{"formula": "Ba3TeSe2", "sg": "Immm, no. 71", "xc": "r2SCAN meta-GGA", "binding energy Eb of the Frohlich hole polaron [meV]": 48, "electron polaron binding energy (Fröhlich model) [meV]": 41}
{"formula": "Al3O3N", "sg": "Pnma", "case": "at 600 K", "xc": "r2SCAN meta-GGA", "κph [W/m-K]": 17, "phonon thermal conductivity of the isotopically pure crystal [W/m-K]": 17, "lattice thermal conductivity at a grain size of 100 nm [W/m-K]": 12, "phonon thermal diffusivity Dph [mm²/s]": 4.3, "ρc_v [MJ/(m³ K)]": 4.01, "anharmonic phonon line width in % of frequency (heat-capacity-weighted average)": 1.6}
{"formula": "DyAg2In", "sg": "Fm-3m", "xc": "r2SCAN meta-GGA", "mean force-constant self-term for Dy [N/m]": 110, "mean force-constant self-term for Ag [N/m]": 54, "mean force-constant self-term for In [N/m]": 75}
{"formula": "MgBe2N2", "sg": "P-3m1", "case": "holes", "xc": "r²SCAN+SOC", "(S²σ/τ)_max at T = 300 K [×10¹⁰ W/(m K² s)]": 12, "(S²σ/τ)_max at T = 600 K [×10¹⁰ W/(m K² s)]": 33, "(S²σ/τ)_max at T = 900 K [×10¹⁰ W/(m K² s)]": 60}
{"formula": "Ti4P3", "sg": "I-43d", "xc": "r2SCAN meta-GGA", "transition temperature Tc calculated with μ* set to 0.10 [K]": 6.1, "transition temperature Tc calculated with μ* set to 0.16 [K]": 2.6}
{"formula": "CaLa2Te4", "sg": "P2/m, no. 10", "case": "at a temperature of 600 K", "xc": "r²SCAN+rVV10", "a-axis lattice thermal conductivity [W/m-K]": 0.94, "κL along b [W/m-K]": 1.4, "lattice thermal conductivity along the c axis [W/m-K]": 1.2}
{"formula": "AgCd2GaS4", "sg": "I-42m, no. 121", "xc": "r2SCAN meta-GGA", "ε∞": 5.80, "ionic dielectric constant": 3.34, "refraction index": 2.41, "birefringence Δn": 0.034, "sub-bandgap reflectance": 0.171, "optical polarizability [Å³ per formula unit]": 27.5}
{"formula": "Rb2LiAsO4", "sg": "Cmc2_1, no. 36", "xc": "r2SCAN meta-GGA", "centre of the most intense infrared absorption band [cm^-1]": 819, "infrared intensity IIR of the strongest IR-active phonon [km/mol]": 578, "total integrated IR intensity [km/mol]": 2911, "ωLO,max [cm^-1]": 875}